Compound  Symmetry  Case  Method  Remark  Result  experiment
NaSbSe2  R-3m, No. 166  on the lattice of NaAsSe2  HSE06@PBE  -  calculated smallest direct gap 1.403 eV  unstrained NaSbSe2 (Fm-3m): band gap 1.3 eV (298 K, approximate)
Zn2HfSnO6  R3, No. 146  +0.5% uniaxial strain along [11-20]  DFT (PBEsol)  -  mean transverse strain -0.167 %  -
Eu3CdO4  Pm-3m, No. 221  -  MACE-MPA-0 (machine-learned potential)  without LO-TO splitting  top optical phonon 270 cm⁻¹  -
CsBaI3  Pnma  -2.25% uniaxial strain along [001]  HSE06@PBE  -  calculated band gap 4.70 eV  -